When Au1 Ge1 La1 Zn2 in I4mm, No. 107 is calculated with r2SCAN meta-GGA, the average volume per atom is 20 Å^3/atom. We ran HSE06 hybrid DFT on Co2PdNiTe6 in R3 and found that its near-Fermi-level density of states (DOS, window half-width ≈ 0.4 eV) is 0.465 states/eV per atom. We ran HSE12 on Si(Ru) in orthorhombic ruthenium diboride (6.25% Si doping) and found that its near-Fermi-level density of states (DOS, window half-width ≈ 0.4 eV) is 0.138 states/eV per atom. We ran r2SCAN+rVV10 on Sb substituting for W in WMo2VTe8 in P-6m2 (1 in 4) and found that its length of lattice vector a is 3.570 Å, its c-axis lattice parameter is 28.77 Å, its average distance from the impurity site to the 6 nearest atoms is 3.011 Å and its change in cell volume per atom is 2.676 %. When As1 Cl4 Hg6 P3 in P1, No. 1 is calculated with rev-vdW-DF2, the formation energy from the elements is -0.3 eV atom⁻¹. We ran r2SCAN+rVV10 on KBa2BiO5 in Immm and found that its average volume per atom is 19 Å^3/atom. When Cu(Ga) in Al3 Ga2 Ni1 Sc3 in P31m, No. 157 (1-in-6 replacement) is calculated with BLYP (remark: doubtful: it includes the strain energy of another functional's geometry), the substitutional energy is 0.4 eV. We ran optPBE-vdW on PuCl3 (plutonium(III) chloride) in P6_3/m, No. 176 (remark: doubtful) and found that its near-Fermi-level density of states (DOS, window half-width ≈ 0.4 eV) is 1.431 states/eV per atom and its spin polarization near the Fermi level is 100 %. When a (110) slab of Mn2 Ta1 Ti3 in P4/mmm, No. 123 (slab thickness = 8.4 Å) is calculated with DFT (PBEsol), the near-Fermi-level density of states (DOS, window half-width ≈ 0.2 eV) is 1.104 states/eV per atom. We ran rev-vdW-DF2 on Y(Ca) in ordered Ba0.5Ca0.5S in P6_3/mmc, No. 194 (1-in-8 replacement) (remark: doubtful: it includes the strain energy of another functional's geometry) and found that its substitutional energy is 0.2 eV. We ran r2SCAN meta-GGA on Ge(C) in Al1 C2 Ru1 Zr4 in P-6m2, No. 187 (1-in-8 replacement) and found that its substitutional energy is 3.0 eV. When Zn(In) in Ge1 In2 Pd5 in Pbam, No. 55 (1-in-8 replacement) is calculated with r2SCAN+SOC, the near-Fermi-level density of states (DOS, window half-width ≈ 0.4 eV) is 0.355 states/eV per atom.